gas-phase dissociation MoO2Cl(OtBu) → MoO2(OtBu) + Cl
functional: ωB97M-V//ωB97X-D3(BJ)
remark: not checked against measurements
bond dissociation energy D_0: 4.23 eV

bare Si(001)-2×1, band of the Si-H stretch of SiH3 bonded to Si (the lower in wavenumber of 2 such; one mode per cell) at the reacting site after the step Si2H6(g) → Si2H5* + H* (at the two atoms of one dimer (bare Si and bare C)), 2.4 nm² per periodic cell
functional: rev-vdW-DF2
remark: not checked against measurements; the product may have lower forms
per-cell infrared absorption intensity for light polarized normal to the surface: 17 km/mol